DFT results

Formula  Symmetry  experiment  Functional  Remark  Result
Sc$_{3}$IrGa$_{3}$Sn$_{2}$  P-62m  -  r2SCAN meta-GGA  -  elastic shear modulus 54.3 GPa; tensile modulus 136 GPa; transverse contraction ratio 0.25; mass density 7.30 g cm⁻³; bulk modulus −V(∂P/∂V) 90.3 GPa; universal anisotropy index A^U 0.24
NpBr$_{2}$F  R3m  -  r²SCAN+rVV10  -  conduction-band effective mass 38.00 m_0
C12H8CdN8S2  P-1  -  r2SCAN meta-GGA  -  r2SCAN gap without SOC 3.44 eV
Sc$_{4}$BiP$_{2}$  Cmcm  -  r2SCAN meta-GGA  -  elastic constant C$_{11}$ 157 GPa; elastic constant C$_{12}$ 62.3 GPa; elastic constant C$_{13}$ 44.5 GPa; elastic constant C$_{22}$ 113 GPa; elastic constant C$_{23}$ 64.0 GPa; elastic constant C$_{33}$ 139 GPa
cotunnite-type stannous chloride  -  -  r²SCAN+rVV10  -  ratio of bulk modulus to shear modulus 2.12; P-wave velocity V$_{P}$ 2.91 km/s; shear wave velocity 1.57 km/s; Debye velocity 1.75 km/s; θ$_{D}$ 175 K; minimum lattice contribution to the thermal conductivity 0.38 W m⁻¹ K⁻¹
Y8As3Te4Se  R-3m  -  r²SCAN+rVV10  -  spectral position of the reflectivity minimum 650 nm; dip reflectance 19 %
Ac$_{2}$InCrS$_{6}$  P2$_{1}$/c  -  r2SCAN meta-GGA  -  Ac 5f PDOS per atom integrated over occupied states 0.5; occupied Ac 5f band center relative to the valence band maximum -3.11 eV; S 3p PDOS per atom integrated over occupied states 4.7; occupied S 3p band center relative to the valence band maximum -1.92 eV
CaRh6Si3As  P-6m2  -  r2SCAN meta-GGA  -  cell volume per atom 14.7 Å³/atom
C$_{19}$H$_{12}$ClN$_{5}$O$_{2}$S  P-1  -  r²SCAN+rVV10  -  calculated E$_{g}$^dir 1.88 eV
MgZr$_{2}$Co$_{2}$  P4/mbm  -  r2SCAN meta-GGA  -  Zr 4d PDOS per atom integrated over occupied states 3.3; centre of gravity of the occupied Zr 4d states with respect to the Fermi energy -2.03 eV; Co 3d PDOS per atom integrated over occupied states 7.9; centre of gravity of the occupied Co 3d states with respect to the Fermi energy -1.88 eV
La$_{6}$Au$_{5}$Ga  Immm  -  r2SCAN meta-GGA  -  plasma frequency ω$_{p}$ 3.60 eV; rms electron group velocity at E$_{F}$ 4.28 ×10⁵ m/s; ρλ 17.7 ×10⁻¹⁶ Ω m²; smallest principal plasma frequency 3.44 eV; ω$_{p}$,max 3.87 eV; resistivity–mean free path product along the best axis 15.4 ×10⁻¹⁶ Ω m²
HfMn$_{2}$B$_{2}$  I4/mmm  -  r2SCAN meta-GGA  metallic, and in good metals electrons carry most of the heat  ratio of bulk modulus to shear modulus 1.31; P-wave velocity V$_{P}$ 6.25 km/s; shear wave velocity 3.84 km/s; Debye velocity 4.24 km/s; θ$_{D}$ 570 K; minimum lattice contribution to the thermal conductivity 1.6 W m⁻¹ K⁻¹
CaGeBi  Cmcm  -  r²SCAN+rVV10  -  magnitude of C$_{Q}$(Ge) 55.3 MHz; Ge NQR frequency ν$_{NQR}$ (highest line) 8.69 MHz; Bi-site V$_{zz}$ 12.8 ×10²¹ V/m²; η$_{Q}$(Bi) 0.80; magnitude of C$_{Q}$(Bi) 131 MHz; Bi NQR frequency ν$_{NQR}$ (highest line) 20.7 MHz
NaGaNb(PO$_{4}$)$_{3}$  R3c  -  r2SCAN meta-GGA  -  average Bader charge of Na 0.91 e; average Bader charge of Ga 2.19 e; average Bader charge of Nb 3.01 e; average Bader charge of P 3.91 e; average Bader charge of O -1.49 e
RbNa$_{3}$Be$_{4}$Cl$_{12}$  R32  -  r²SCAN+rVV10  -  energy above the hull (EAH) 68 meV atom⁻¹; E$_{coh}$ 3.63 eV atom⁻¹; mass density 1.96 g cm⁻³
HoBiBr6  C2  -  r²SCAN+rVV10 shifted to the HSE06 gap  -  refractive index extrapolated to infinite wavelength 2.08; ε$_{inf}$ 4.31; n(589 nm) 2.16; birefringence in the long-wavelength limit 0.054; birefringence value (Δn) at λ = 589 nm 0.064; constringence 16
Sc$_{6}$SnBi$_{2}$Te$_{3}$  C2/m  -  r²SCAN+rVV10  -  ρλ product along the least favorable axis 24.5 ×10⁻¹⁶ Ω m²
Sc(NO$_{3}$)$_{2}$(OH)·3H$_{2}$O  P-1  density = 1.889 g/cm³ (triclinic)  r²SCAN+rVV10  -  elastic shear modulus 10.5 GPa; tensile modulus 27.2 GPa; transverse contraction ratio 0.29; mass density 2.11 g cm⁻³; bulk modulus −V(∂P/∂V) 17.2 GPa; universal anisotropy index A^U 3.6
LaZrPd4Al2  P-6m2  -  r2SCAN meta-GGA  -  average Bader volume per La atom 22.1 Å³; average Bader volume per Zr atom 14.2 Å³; average Bader volume per Pd atom 23.6 Å³; average Bader volume per Al atom 10.0 Å³
Pd$_{8}$AuAl$_{2}$  C2/m  -  r2SCAN meta-GGA  -  bulk modulus B$_{0}$ 171 GPa
CrNi3Pd12  P4/mmm  -  r2SCAN meta-GGA  -  E$_{f}$ -0.01 eV atom⁻¹
Hf$_{3}$Ag$_{5}$  P4/mmm  -  r2SCAN meta-GGA  -  calculated band gap including spin-orbit coupling 0.00 eV
KNa2TlCl4  P2/m  -  r²SCAN+rVV10  -  electron m* (∥ b) 0.57 m_0; electron effective mass m$_{e}$* at 9° to [101] 0.62 m_0; electron effective mass m$_{e}$* at 12° to [10−1] 3.1 m_0
Ba$_{2}$MgAg$_{2}$  P4/mbm  -  r2SCAN meta-GGA  -  average Bader charge of Ba 1.12 e; average Bader charge of Mg 0.10 e; average Bader charge of Ag -1.17 e
Sr$_{2}$CeNpS$_{6}$  P2$_{1}$/c  -  r²SCAN+rVV10  -  cell volume per atom 26.2 Å³/atom
CsK3Zn2Sn2  Pm  -  r²SCAN shifted to the HSE06 gap  -  refractive index extrapolated to infinite wavelength 3.11; ε$_{inf}$ 9.66; n(589 nm) 4.05; birefringence in the long-wavelength limit 0.643; birefringence value (Δn) at λ = 589 nm 1.528; absorption threshold for vertical transitions at α = 1 μm⁻¹ 0.90 eV
Sr$_{2}$Rh$_{2}$ZnIn  Ibam  -  r2SCAN meta-GGA  -  average Bader charge of Sr 1.27 e; average Bader charge of Rh -1.44 e; average Bader charge of Zn 0.11 e; average Bader charge of In 0.25 e
Na2AcAlH8  P2/m  -  r²SCAN shifted to the HSE06 gap  -  refractive index extrapolated to infinite wavelength 1.99; ε$_{inf}$ 3.94; n(589 nm) 2.07; birefringence in the long-wavelength limit 0.091; birefringence value (Δn) at λ = 589 nm 0.106; absorption threshold for vertical transitions at α = 1 μm⁻¹ 3.82 eV
K$_{2}$W$_{3}$O$_{9}$(TeO$_{3}$)  P2$_{1}$/c  -  r2SCAN meta-GGA  -  average Bader volume per K atom 21.2 Å³; average Bader volume per W atom 8.9 Å³; average Bader volume per Te atom 16.5 Å³; average Bader volume per O atom 15.3 Å³
Cs$_{3}$Rb$_{2}$H$_{5}$  C2/m  -  r²SCAN+rVV10 shifted to the HSE06 gap  -  refractive index n$_{b}$ at 589 nm 1.74; n at 589 nm along the indicatrix axis 61° from the crystallographic c axis 1.75; RI at 589 nm (vibration direction 25° from a) 1.77
BaHg$_{6}$  Pnma  -  r2SCAN meta-GGA  -  first-neighbor distance r(Hg–Hg) 2.91 Å; nearest-neighbour Ba–Hg distance 3.54 Å
LiSrSeBr  R-3m  -  HSE06 hybrid DFT  -  calculated E$_{g}$^dir 4.54 eV; calculated band gap including spin-orbit coupling 4.18 eV; calculated spin-orbit-corrected direct band-gap energy 4.40 eV